DFT results

InLa4 (I4/m) by r²SCAN → ΔH_f -0.29 eV per atom